r2SCAN+U predicts that a murdochite-type Ni₆MnO₈(100) slab in No. 225 (Ni₂MnO₄ termination above O, from the bulk band edges) has an EA of 3.6 eV.

HSE06 gives a PrSc₃(BO₃)₄(001) slab in No. 15 (2 O termination above Sc, from the bulk band edges) (remark: 4f levels left out) an EA of 1.5 eV.